Formula	Symmetry	Method	Result
Sc3RhGa5	P-62m	DFT (r2SCAN)	plasma frequency 3.29 eV; rms Fermi velocity 4.99 ×10⁵ m/s; resistivity times mean free path 23.6 ×10⁻¹⁶ Ω m²; lowest plasma frequency 3.28 eV; highest plasma frequency 3.31 eV; resistivity times mean free path along best axis 22.9 ×10⁻¹⁶ Ω m²
Sr3Al2As4	C2/c	r²SCAN+rVV10	mean electron mass 0.71 m_e
monoclinic CsP2S7V	C2	DFT (r2SCAN)	bulk modulus 17 GPa
monoclinic Ag3AlZn6	P21/m	DFT (r2SCAN)	states at the Fermi level per eV per atom of its element (Ag 4d) 0.038; states at the Fermi level per eV per atom of its element (Zn 3d) 0.006; states at the Fermi level per eV per atom of its element (Al 3p) 0.26
monoclinic Cu2Te3Zr	C2/m	HSE06+SOC	hole mass in the heaviest direction 0.92 m_e; hole density of states mass 0.40 m_e; effective density of valence states at 300 K 6.2e+18 per cm³
C13H15N3O2S	P-1	r²SCAN+rVV10	nearest neighbours (C–H) 1.08 Å; nearest neighbours (C–N) 1.15 Å; nearest neighbours (C–C) 1.39 Å; nearest neighbours (O–S) 1.44 Å
orthorhombic FeO7RuY2	Imma	r²SCAN+U	electrons per atom (filled shells, Y 4d) 1.1; band centre from the Fermi level (filled shells, Y 4d) -4.16 eV; electrons per atom (filled shells, Fe 3d) 5.6; band centre from the Fermi level (filled shells, Fe 3d) -6.45 eV; electrons per atom (filled shells, Ru 4d) 5.5; band centre from the Fermi level (filled shells, Ru 4d) -4.87 eV
CsRbNa2I4	P2/m	r²SCAN+rVV10	field gradient Vzz (Cs) -5.37 ×10²¹ V/m²; field gradient's asymmetry (Cs) 0.26; quadrupole coupling size (Cs) 0.445 MHz; highest NQR line (Cs) 0.095 MHz; field gradient Vzz (Rb) -2.63 ×10²¹ V/m²; field gradient's asymmetry (Rb) 0.19
cubic Co6Ga2Zr3	Im-3m	DFT (r2SCAN)	electrons per atom (filled shells, Ga 4p) 2.7; band centre from the Fermi level (filled shells, Ga 4p) -3.44 eV
triclinic Mn3Nd2S12Sb4	P-1	DFT (r2SCAN)	electron density of states mass 0.89 m_e; effective density of conduction states at 300 K 2.1e+19 per cm³; distance to the next conduction band of its spin 0.01 eV; hole mass 2.5 m_e; hole density of states mass 3.2 m_e; effective density of valence states at 300 K 1.4e+20 per cm³
Sc3BiSb2	C2/c	r²SCAN+rVV10	nearest neighbours (Sc–Sb) 2.92 Å; nearest neighbours (Sc–Bi) 2.97 Å
C15H19CoO	P-1	hybrid DFT (HSE06)	calculated band gap 3.9 eV